intermediate in the aqueous cleavage of the Ge-Ge bond of GeH3-GeH3 (a cluster model of germanium) by OH⁻, 3 further explicit waters, etchant at 1 mol/L, direct path with no adduct; at this point: with the bond broken and a new group on the center by B3LYP-D4/C-PCM -> Ge-Ge distance (bond to the leaving group) 4.542 Å, Ge-O distance (new bond) 1.827 Å, angle between the new bond and the bond to the leaving group 39 degrees
second intermediate in the aqueous cleavage of the Ge-Ge bond of GeH(GeH3)F-GeH3 (a cluster model of germanium) by OH⁻, 3 further explicit waters, etchant at 1 mol/L, associative path; at this point: with the bond broken and a new group on the center by B3LYP-D4/C-PCM -> Ge-Ge distance (bond to the leaving group) 4.191 Å, Ge-O distance (new bond) 1.797 Å, angle between the new bond and the bond to the leaving group 50 degrees
the transition state in the aqueous oxidation of the Ge-Ge bond of GeH2(GeH3)-GeH3 (a cluster model of germanium) by peracetic acid, 3 further explicit waters, etchant at 1 mol/L, one-step oxidation; at this point: 2 Ge-O bonds form, Ge-Ge breaks and O-O breaks by B3LYP-D4/C-PCM -> Ge-Ge distance (bond to the leaving group) 2.578 Å, magnitude of the imaginary frequency 540 cm-1, Ge-O distance (forming bond) 2.653 Å, angle between the forming bond and the bond to the leaving group 52 degrees
second transition state in the aqueous cleavage of the Ge-Ge bond of Ge(GeH3)2F-GeH3 (a cluster model of germanium) by F⁻, 3 further explicit waters, etchant at 1 mol/L, associative path; at this point: Ge-O forms and Ge-Ge breaks by B3LYP-D4/C-PCM (remark: the vibrations don't confirm a saddle) -> Ge-Ge distance (bond to the leaving group) 3.412 Å, magnitude of the imaginary frequency 20 cm-1, Ge-O distance (forming bond) 2.830 Å, angle between the forming bond and the bond to the leaving group 104 degrees
intermediate in the aqueous cleavage of the Ge-Ge bond of GeH(GeH3)(SiH3)-GeH3 (a cluster model of SiGe) by F⁻, 3 further explicit waters, etchant at 1 mol/L, direct path with no adduct; at this point: with the bond broken and a new group on the center by B3LYP-D4/C-PCM -> Ge-Ge distance (bond to the leaving group) 3.637 Å, Ge-F distance (new bond) 1.895 Å, angle between the new bond and the bond to the leaving group 167 degrees
second intermediate in the aqueous cleavage of the Ge-Ge bond of GeH(GeH3)F-GeH3 (a cluster model of germanium) by water, 3 further explicit waters, in pure water, associative path; at this point: with the bond broken and a new group on the center by B3LYP-D4/C-PCM -> Ge-Ge distance (bond to the leaving group) 4.596 Å, Ge-O distance (new bond) 1.809 Å, angle between the new bond and the bond to the leaving group 49 degrees
second transition state in the aqueous cleavage of the Ge-Ge bond of Ge(GeH3)3-GeH3 (a cluster model of germanium) by water, 3 further explicit waters, in pure water, direct path with no adduct; at this point: H transfer by B3LYP-D4/C-PCM -> Ge-Ge distance (bond to the leaving group) 4.189 Å, magnitude of the imaginary frequency 586 cm-1
second transition state in the aqueous cleavage of the Ge-Ge bond of GeH2F-GeH3 (a cluster model of germanium) by water, 3 further explicit waters, in pure water, associative path; at this point: Ge-Ge breaks by B3LYP-D4/C-PCM -> Ge-Ge distance (bond to the leaving group) 3.350 Å, magnitude of the imaginary frequency 45 cm-1
third transition state in the aqueous cleavage of the Ge-Ge bond of Ge(GeH3)(OH)2-GeH3 (a cluster model of germanium) by OH⁻ with N(CH3)4⁺, 3 further explicit waters, etchant at 1 mol/L, its parts already together, associative path; at this point: H transfer by B3LYP-D4/C-PCM -> Ge-Ge distance (bond to the leaving group) 4.199 Å, magnitude of the imaginary frequency 1396 cm-1
the first transition state in the aqueous cleavage of the Ge-Ge bond of GeH2(OH)-GeH3 (a cluster model of germanium) by HF, 3 further explicit waters, etchant at 1 mol/L, associative path; at this point: Ge-F forms and 4 H transfers by B3LYP-D4/C-PCM -> Ge-Ge distance (bond to the leaving group) 2.434 Å, magnitude of the imaginary frequency 367 cm-1, Ge-F distance (forming bond) 2.160 Å, angle between the forming bond and the bond to the leaving group 84 degrees
fourth transition state in the aqueous cleavage of the Ge-Ge bond of Ge(SiH3)2(OH)-GeH3 (a cluster model of SiGe) by water, 3 further explicit waters, in pure water, associative path; at this point: H transfer by B3LYP-D4/C-PCM -> Ge-Ge distance (bond to the leaving group) 4.224 Å, magnitude of the imaginary frequency 510 cm-1
third transition state in the aqueous cleavage of the Ge-Ge bond of GeH(GeH3)F-GeH3 (a cluster model of germanium) by HF2⁻, 3 further explicit waters, etchant at 1 mol/L, associative path; at this point: 2 H transfers by B3LYP-D4/C-PCM -> Ge-Ge distance (bond to the leaving group) 3.922 Å, magnitude of the imaginary frequency 834 cm-1
the first transition state in the aqueous cleavage of the Ge-Ge bond of GeH3-GeH3 (a cluster model of germanium) by OH⁻, 3 further explicit waters, etchant at 1 mol/L, direct path with no adduct; at this point: Ge-O forms, Ge-Ge breaks and H transfer by B3LYP-D4/C-PCM -> Ge-Ge distance (bond to the leaving group) 3.008 Å, magnitude of the imaginary frequency 62 cm-1, Ge-O distance (forming bond) 1.944 Å, angle between the forming bond and the bond to the leaving group 176 degrees
the intermediate in the aqueous oxidation of the Ge-Ge bond of GeHF2-GeH3 (a cluster model of germanium) by H2O2, 3 further explicit waters, etchant at 1 mol/L, multistep oxidation; at this point: adduct by B3LYP-D4/C-PCM -> Ge-Ge distance (bond to the leaving group) 2.434 Å, Ge-O distance (new bond) 1.911 Å, angle between the new bond and the bond to the leaving group 117 degrees
sixth intermediate in the aqueous oxidation of the Ge-Ge bond of GeF3-GeH3 (a cluster model of germanium) by HO2⁻, 3 further explicit waters, etchant at 1 mol/L, multistep oxidation; at this point: with the bond broken and nothing in its place by B3LYP-D4/C-PCM -> Ge-Ge distance (bond to the leaving group) 7.226 Å
third transition state in the aqueous cleavage of the Ge-Ge bond of Ge(GeH3)F2-GeH3 (a cluster model of germanium) by OH⁻, 3 further explicit waters, etchant at 1 mol/L, associative path; at this point: H transfer by B3LYP-D4/C-PCM -> Ge-Ge distance (bond to the leaving group) 4.261 Å, magnitude of the imaginary frequency 1285 cm-1